DFT results

At the PBE0-D3(BJ)//ωB97X-D3(BJ) level, the ionizing collision of an electron with a free IrO<sub>2</sub>Cl<sub>2</sub> molecule producing IrO<sub>2</sub>Cl + Cl⁺ + 2e (remark: not checked against measurements) shows a thermochemical threshold energy at 0 K of 14.48 eV.